DFT results

formula	symmetry	method	result
monoclinic ZrNa2Cl6	-	r2SCAN+rVV10	net magnetic moment 0.00 μB per atom
ordered Sr0.5Ca0.5PdN	No. 47	r2SCAN+rVV10	net magnetic moment 0.00 μB per atom
IrBaSb	No. 198	r²SCAN	calculated band gap 0.00 eV
Ta4In9F24	No. 2	a learned potential, on a structure that the potential relaxed and DFT didn't	volume by a learned potential, on a structure that it relaxed and DFT didn't 17.85 Å³ per atom; formation energy by a learned potential, on a structure that it relaxed and DFT didn't -2.576 eV per atom; energy above rivals by a learned potential, on a structure that it relaxed and DFT didn't 41 meV per atom